crystal; space group; system; functional; result
NaCaMgInBr6; #146; -; HSE03+SOC; theoretical energy gap 3.83 eV
Mg2SnZn2Te5; Imm2; on the lattice of Cd2SnZn2Te5; DSH; theoretical E_g^dir 2.218 eV
LiZrPtIn; F-43m; +2% biaxial strain in the (001) plane; MACE-MPA-0 (machine-learned potential); "E_strained − E_unstrained 7.321 meV per atom; average in-plane stress (σ_xx + σ_yy)/2 (tensile > 0) 3.345 GPa"
Si5C3; #38; -; TM; theoretical energy gap 0.00 eV